DFT results

crystal, symmetry, functional, remark, enthalpy of mixing ΔH_mix from the P21/c end members ZrO2 and WO2 [meV/atom]
ZrWO4, Pc, hybrid DFT (HSE06), doubtful: it includes the strain energy of another functional's geometry, 84.78